[PET-OMAD-S (machine-learned potential)] BiTaTi2 (P4/mmm): c44 = 51.97 GPa, Hill-averaged Poisson ratio = 0.343, polycrystalline P-wave velocity = 3.910 km/s, transverse sound velocity vt of the polycrystalline aggregate = 1.910 km/s, Debye temperature from elastic constants = 241.2 K
[DD-r2SCANH] HfSeH2 (R3m): calculated direct band gap = 1.310 eV
[hybrid DFT (HSE06)] Zn3TeS2 (I212121): calculated band gap = 1.99 eV
[DFT (PBEsol)] Ag2PdLiZr8 (I4/mmm): electronic density of states near the Fermi level (within about 0.4 eV) = 0.746 states/eV per atom, modulus of rigidity (Hill average) = 37.80 GPa, Young's modulus E in the Hill approximation = 101.4 GPa, ω_max(Γ) of the simulation cell = 411.2 cm⁻¹, Zr4PdAg–Zr4LiAg mixing energy (P4/mmm endmembers as reference) = -10.73 meV/atom, Hill-averaged Poisson ratio = 0.341
[BEEF-vdW] HfSe (P-6m2): electronic density of states near the Fermi level (within about 0.2 eV) = 0.091 states/eV per atom
[WC] LiRbNa2S2 (P4mm): ΔEf = -1.08 eV atom⁻¹
[DFT (LDA)] B5N3As2 (Imm2), on the lattice of B5N3P2: electronic density of states near the Fermi level (within about 0.2 eV) = 0.034 states/eV per atom
[HISS+SOC] InZnAgSe3 (Cm), on the lattice of AgCdInSe3: calculated direct band gap = 1.145 eV
[DFT (PBEsol)] gallium(III) nitride, -2% biaxial strain in the (10-10) plane: calculated direct band gap = 2.009 eV; vs experiment: unstrained GaN (2H, P63mc): band gap 3.4 eV
[r2SCAN+D3(BJ)-ATM] Ba2ZnO3 (Pnma) (remark: doubtful): directional harmonic mean hole mass ⟨1/mh*⟩⁻¹ = 1.530 m₀
[PET-MAD-S 1.6 (machine-learned potential)] Sn2ReHfS8 (C2/m): bulk elastic modulus = 40 GPa
[DFT (r2SCAN)] Bi5Sn2Ga2Zn2Sb (C2): average nearest-neighbor distance around Sb (CN = 4) = 2.656 Å, average nearest-neighbor distance around Bi (CN = 4) = 2.819 Å
[DFT (r2SCAN)] ZnLaMg4 (P4/mmm): D_calc = 3.570 g/cm³, avg. NN distance rNN = 3.039 Å, lattice constant a = 3.437 Å, c = 11.87 Å, average distance from the Zn site to its 8 nearest neighbors = 2.870 Å
[PET-OMAD-S (machine-learned potential)] Zn4S3Te (R3m), -1.5% uniaxial strain along [0001] (remark: without LO-TO splitting): top zone-centre optical mode = 341 cm⁻¹
[DFT (PBEsol)] V4W2ZrHfGe4 (I4mm): volume per atom = 15.1 Å^3/atom
[TPSS] WGe (P4/nmm): electronic density of states near the Fermi level (within about 0.2 eV) = 0.199 states/eV per atom, average electron speed at the Fermi level = 4.528 10⁵ m/s
[DFT (PBEsol)] Lu4C2SSe (P-6m2): bulk elastic modulus = 115 GPa
[hybrid DFT (HSE06)] WNb2Al9 (Fmmm): ΔEf = -0.39 eV atom⁻¹
[WC] Pb2SSe (I41/amd), at 2 GPa: lowest zone-centre optic mode frequency (negative when imaginary) = 37.01 cm⁻¹
[SevenNet-l3i5 (machine-learned potential)] CrWV4 (P4/mmm) (remark: doubtful: the cell is unstable against strain in DFT): modulus of rigidity (Hill average) = 53.07 GPa, Young's modulus E in the Hill approximation = 148.3 GPa, c11 = 315.1 GPa, c12 = 200.2 GPa, c13 = 196.7 GPa, c33 = 342.9 GPa
[HSE06+D3(BJ)] GaSeF (C2/m): volume per atom = 18.7 Å^3/atom
[sX-LDA] In2CdZnLi2Se6 (P1): volume per atom = 24.9 Å^3/atom
[MACE-MPA-0 (machine-learned potential)] SnLa2BaO6 (R3): c44 = 30.05 GPa, Hill-averaged Poisson ratio = 0.340, polycrystalline P-wave velocity = 4.863 km/s, transverse sound velocity vt of the polycrystalline aggregate = 2.396 km/s, Debye temperature from elastic constants = 308.7 K
[hybrid DFT (HSE06)] cesium dititanate (C2/m): calculated direct band gap = 5.173 eV